Calculated properties

In₀.₆₆₇Sc₅.₃₃₃WO₁₂ [R-3, rhombohedral], random solid solution; DFT-HSE06; E_c(k ≈ (0.33, 0.5, 0.05)) − E_VBM 4.65 eV; E_g to the CB edge at the BZ-boundary k-point (0, 1, 0.5) 4.76 eV
Zn₀.₃₆₇Mg₀.₆₃₃SiAs₂ [I-42d, tetragonal], random solid solution; DFT-HSE06; E_c(k ≈ (0.07, 0, 1)) − E_VBM 2.09 eV
SrMg₂Sb₀.₄₇₆As₁.₅₂₄ [P-3m1, trigonal], random solid solution; DFT-HSE06; E_c(k ≈ (0, 0.42, 0.38)) − E_VBM 2.01 eV
Al₀.₅₁₁Ga₀.₄₈₉Sb [F-43m, cubic], random solid solution; DFT-HSE06; E_c(k ≈ (0.39, 0.39, 0.39)) − E_VBM 1.52 eV; E_c(k ≈ (0.89, 0, 0)) − E_VBM 1.54 eV
Ti0.625Zr0.375O2 [Pbca], random alloy; DFT-HSE06; E_c(k ≈ (0.32, 0.04, 0)) − E_VBM 4.36 eV
WS1.727Te0.273 [R3m], random alloy; DFT-HSE06; E_c(k ≈ (0.33, 0.33, 0)) − E_VBM 1.66 eV; E_c(k ≈ (0.33, 0.33, 0.5)) − E_VBM 1.69 eV
Y0.5Sc0.5VO4 [I41/a], random alloy; DFT-HSE06; E_c(k ≈ (0.55, 0.38, 0)) − E_VBM 4.23 eV; E_c(k ≈ (0.01, 0.27, 1)) − E_VBM 4.40 eV
Cu2CdGeTe0.4Se3.6 [I-42m], random alloy; DFT-HSE06; E_g to the CB edge at the BZ-boundary k-point (0.5, 0.5, 0) 1.23 eV